Calculated properties

amorphous InGaO_x (In/Ga = 1/5), O atom (neighbours Ga at 1.84 Å (which has 4 O), Ga at 1.93 Å (6 O), Ga at 1.93 Å (5 O); 3.26 Å from the defect) at an O vacancy (charge 0; the missing O was bonded to 1 In and 3 Ga; nearest metals Ga at 1.3 Å, In at 2.2 Å, Ga at 2.4 Å, Ga at 3.0 Å and In at 3.5 Å), smeared by 1 eV, energy axis anchored to the peak position measured for ZnO | r2SCAN with half a core hole (remark: not checked against measurements; a learned potential made the glass) | O K-edge σ_abs at peak 1 of 4 0.84 Mb | O K-edge XANES peak height (absolute cross section, 2nd of 4 peaks) 1.18 Mb | O K-edge XANES intensity at the top of peak 3 of 4 (as a cross section) 1.28 Mb | O K-edge XAS intensity at the top of peak 4 of 4 (as a cross section) 0.85 Mb
O-site Cl in amorphous Ga-Zn mixed oxide ([Ga]:[Zn] = 2:1), averaged over 3 sites with 3 Ga around the substituted O | HSE (remark: a learned potential made the glass; not checked against measurements; some of its traps are shallow in r2SCAN, and may ionise in a larger cell) | E_CBM - E(−1/+1) 0.14 eV
amorphous phase of In-Ga-Zn-O with 1:3:2 cation stoichiometry, Zn atom (neighbours O at 1.96, 2.07 and 2.23 Å; H at 1.56 Å; nearest metal Zn at 2.79 Å; 1.56 Å from the defect) at interstitial H (charge -1; as H on metal; nearest metals Zn at 1.6 Å, Ga at 1.9 Å, Ga at 2.7 Å, Zn at 2.7 Å and Zn at 3.6 Å) | HSE06 ΔSCF on r2SCAN geometries (remark: not checked against measurements; a learned potential made the glass; usually not the lowest form at this charge; without the cell's charged background, about 0.2 eV higher per unit of positive charge) | ΔE_B(Zn 2p) with respect to the pristine-film Zn average 0.13 eV
gaseous HfEt(NMe2)3, name: tris(dimethylamido)(ethyl)hafnium | G0W0@ωB97X-D3(BJ)//ωB97X-D3(BJ) (remark: not checked against measurements) | vertical ionization energy from occupied level 13 (counted from the HOMO, degenerate levels as one) 19.1 eV | vertical ionization energy from occupied level 14 (counted from the HOMO, degenerate levels as one) 19.8 eV | vertical ionization energy from occupied level 15 (counted from the HOMO, degenerate levels as one) 22.8 eV | vertical ionization energy from occupied level 16 (counted from the HOMO, degenerate levels as one) 26.9 eV | vertical ionization energy from occupied level 17 (counted from the HOMO, degenerate levels as one) 39.1 eV
acid hydrolysis of the Ga–N bond in the GaN cluster model GaF2(H2O)-NHGa(OH)2(H2O) by aqueous H3O⁺, 3 extra explicit H2O, [etchant] = 1 M, hydrolysis pathway | ωB97M-V/SMD//B3LYP-D4 (remark: this method missed its lab check; the change with temperature is unreliable; the metal has fewer neighbors than in many solids, so may react far more easily than its film; the metal may hold too few waters; ωB97M-V's barriers on metals are below measured ones; forms with a further bridge, which can be much lower, were left out) | maximum Gibbs energy rise from the reactants or any minimum to a later transition state at 80 °C 80.8 kJ mol⁻¹ | log10 of the per-bond transition state theory rate in s⁻¹ at 80 °C in 1 M etchant 0.9 | maximum Gibbs energy rise from the reactants or any minimum to a later transition state at 160 °C 82.6 kJ mol⁻¹ | log10 of the per-bond transition state theory rate in s⁻¹ at 160 °C in 1 M etchant 3.0
clean Ge(100)-p(2×2) with buckled dimers, Hf atom (in C6H18HfN3; bonded to 2 N and 2 H, and to 2 Ge of the surface) of the adsorbed product of the step Hf(NMe2)3* → Hf(NMe2)2* + NMe2* (earlier: Hf(NMe2)4 dissociates at its bond to NMe2), areal coverage of 0.78 per square nanometer | r2SCAN on r2SCAN+rVV10 geometries (remark: the product may have lower forms; less sure, as electrons probably drifted into a level that the hole pulls down) | final-state Bader charge of Hf, including the core-hole charge 1.66 e | ΔN_Bader of the adsorbate (core-hole state minus ground state, overestimates charge transfer) 0.83
Mg-Hf co-doped wurtzite AlN with 8.33% Mg and 8.33% Hf on the cation sites, Al40Mg4Hf4N48 SQS (one configuration), (0001) film strained biaxially by +2%, homogeneous +P to -P or reverse switching through the layered hexagonal structure | GGA-PBEsol (remark: the same calculation in r2SCAN+rVV10 missed its lab check; real films switch at far lower fields) | forward intrinsic coercive field (maximum-slope estimate from the switching path) 17.7 MV/cm | theoretical intrinsic coercivity from the steepest slope of the polarization-reversal path, backward 17.4 MV/cm
OH-terminated α-cristobalite SiO2(101) bearing 4.9 single Si–OH groups per square nanometer, Si atom (in C3H9ClSbSeSi; bonded to 3 C and Se) of the adsorbed product of the step O-SbCl2* + Se(SiMe3)2 → O-SbCl(Se(SiMe3))* + SiMe3Cl (earlier: SbCl3 binds at O-H and loses Cl as HCl), areal coverage of 0.61 per square nanometer | r2SCAN on r2SCAN+rVV10 geometries (remark: the product may have lower forms; less sure, as electrons probably drifted into a level that the hole pulls down) | final-state Bader charge of Si, including the core-hole charge 1.56 e | ΔN_Bader of the adsorbate (core-hole state minus ground state, overestimates charge transfer) 0.09
a regular Si atom (as a self-trapping site) near the interface of nitrided SiO2 on Si(001), 1.3 Å into the amorphous SiO2 from interface 1, at a site bonded to 2 N + 2 O, Fermi level at the VBM of Si | HSE (remark: one site in one model; not checked against measurements) | E_f(q = 0) relative to the neutral as-built site 0.00 eV
HfO2 in Pca21, Ti on Hf's site next to interstitial O, charge +1, spin 1/2, about C1 symmetry, nucleus: O with 3 Hf at 2.06 to 2.14 Å, 2.59 Å from the atom with the most spin | HSE (remark: this charge is never the stable one; the electron may be partly the host's own) | isotropic ¹⁷O HFCC -5.28 MHz | ¹⁷O anisotropic hfi parameter (A∥ − a)/2 -3.69 MHz | eQV_zz/h at the ¹⁷O nucleus 2.31 MHz | quadrupolar asymmetry parameter η_Q 0.20 | net spin within the atom's Voronoi cell 0.020 electrons | integrated s spin density inside the atomic PAW sphere 0.001 electrons
oxidation of the Cd–Te bond in the CdTe cluster model Cd(OH)(H2O)2-TeH by Br2 in aqueous solution, stepwise oxidative pathway, 1 M etchant, 3 added explicit waters | ωB97M-V/SMD//B3LYP-D4 (remark: this method missed its lab check; no saddle was found, so a constrained structure stands in for it; a structure keeps a stray imaginary mode; includes the metal's uptake of water; the metal may hold too few waters) | free energy of the Te–Br bond-forming transition state TS1 relative to the isolated reactants at 25 °C 11.8 kJ mol⁻¹ | ΔG‡ for Te-Br bond formation via TS3 measured from the separated reactants at 25 °C -121.1 kJ mol⁻¹
GaAs(100)-(2 × 2) As-dimer surface, each dimer holding one H, etch step *AsH + HI(g) → I (on 2 Ga) + *AsH-H (HI splitting its H-I bond), 1.28 nm² surface cell | ωB97M-V//r2SCAN+rVV10 (remark: not checked against measurements) | activation barrier relative to the adsorbed state 0.83 eV | transition state energy with respect to the separated reactants 0.52 eV | reverse barrier 1.51 eV | effective barrier, defined as the largest rise from any state to a later state 0.83 eV
wurtzite AlN, Al on the N site (AlN), total magnetic moment 1 μB for q = +3 and 0 μB for q = +2, metastable configuration at q = +2 | DD-r2SCAN (remark: one charge is never the lowest (negative U); a lower electronic state was found; such values missed their lab check) | luminescence band width at 0 K for capture of an electron by the defect with charge +3 0.53 eV | photoluminescence linewidth at 0 K for recombination of a valence-band hole with the defect in charge state +2 0.53 eV
hydroxylated anatase TiO2(001) surface (4.7 terminal OH/nm²), Hf atom (bonded to 4 O, and to 2 O of the surface) of intact adsorbed Hf(OMe)4, areal coverage of 0.78 per square nanometer | HSE06 ΔSCF on r2SCAN+rVV10 geometries (remark: its lab check passed, but had no case like this; the real surface's full reconstruction is left out; its calibration, in a metal, may not carry over; less sure for a transition metal in a compound) | Hf 4f7/2 binding energy (referenced to the vacuum level of the adsorbate-free surface, calibrated to one measured line) 22.32 eV
reconstructed hydroxylated tetragonal SrTiO3(001), SrO-terminated, with OH bridging two Sr and lattice OH, after replacing 0.8 OH per nm² by Br, 1.21 nm² surface cell | r2SCAN+rVV10 | vacuum potential energy step change from the unmodified surface, relative to the deep-slab potential 0.84 eV
Cl-adsorbed In0.5Ga0.5As(110) (θ = 2.7 Cl/nm², initially adsorbate-free surface), removal of one surface atom as AsCl3(g), 1.46 nm² surface cell | HSE06//r2SCAN+rVV10 (remark: not checked against measurements; a rebuilt layer, which a real surface needn't reach; an upper bound; the alloy is an ordered stand-in) | ΔE_removal at the most favorable site found, with any ligands drawn from the surface 3.71 eV
CH2CH(CH2)O* → CH2CH(CH)O* + H* on Rh(100) | rev-vdW-DF2 (remark: this method missed its lab check) | activation energy from the adsorbed reactant 0.67 eV
gaseous AlBr3(NHMe2), name: tribromo(dimethylamine)aluminium | binary-encounter-Bethe (BEB) theory on Hartree-Fock orbitals with an ωB97M-V threshold (remark: this method missed its lab check) | maximum total electron ionization cross section σ_max 21.7 Å²
NbB2 in P6/mmm, Ta diffusing by the vacancy mechanism, on the Nb sublattice, in a pair with one Nb vacancy | optB86b-vdW on r2SCAN geometries (remark: not checked against measurements) | E_b(solute–vacancy), with E_b > 0 for attraction 0.06 eV
4H-SiC in P63mc, Cl on C's site next to interstitial C, on the hexagonal site of C, net spin 0 μB at charge +1 and 1 μB at charge 0, in a metastable form at charge +1 | DD-r2SCAN (remark: it has rearranged away from the named sites; such barriers missed their lab check, and real ones can be far lower) | activation barrier for capture of an electron at charge +1, Marcus model 0.16 eV | Marcus barrier for hole capture in charge state 0 1.64 eV
gas-phase abstraction from the antimony complex Sb(N(CH3)2)3 by H, yielding Sb(CH3NCH2)(N(CH3)2)2 and H2 | PW6B95-D3(BJ)//ωB97X-D3(BJ) (remark: the same calculation in ωB97M-V missed its lab check on activation energies) | activation enthalpy ΔH‡ at 298 K for the doublet pathway from isolated reactants -2.5 kJ mol⁻¹
amorphous phase of In-Ga-Zn-O with 5:1:6 cation stoichiometry, O atom (bonded to 2 Ga and 1 Zn; to 2 In and 2 Ga without the defect; 1.59 Å from the defect) at interstitial H (charge -1; as a hydroxyl; nearest metals In at 2.6 Å, In at 2.6 Å, In at 2.6 Å, Ga at 2.7 Å and Zn at 2.9 Å) | LAK on r2SCAN geometries (remark: such values missed their lab check; a learned potential made the glass; it may ionize in a larger cell; metals trap two of the electrons, and in HSE06 such forms are almost never as stable as charge +1; includes a lasting rearrangement of the glass) | C_Q (e²qQ/h) of ¹⁷O -3.17 MHz
ZrHfO4 in Pc, H–Mg complex (H_i–Mg_Hf), polar orthorhombic phase, Hf and Zr in alternate (001) planes, charge 0, spin 1/2, about C1 symmetry, nucleus: O with 2 Zr at 2.05 to 2.14 Å and 1 Hf at 2.15 Å, 2.78 Å from the atom with the most spin | HSE (remark: this charge is never the stable one) | principal component of A(¹⁷O) with the smallest absolute value -1.15 MHz | ¹⁷O A-tensor eigenvalue of intermediate magnitude -1.25 MHz | ¹⁷O principal hyperfine coupling constant (largest in magnitude) -13.8 MHz | core-polarization contribution to the ¹⁷O isotropic hyperfine coupling constant 3.29 MHz
NH2/H-terminated GaN(10-10) (one NH2 on each surface Ga, one H on each surface N), band of the Hf-N stretch of NH bonded to Ga and Hf (mixed with the Ga-N stretch of NH bonded to Ga and Hf; one mode per cell) at the reacting site after the step N-H* + HfCl4 → N-HfCl3* + HCl, cell area 1.0 nm² | r2SCAN+rVV10 (remark: the product may have lower forms) | ω_harm 787 cm⁻¹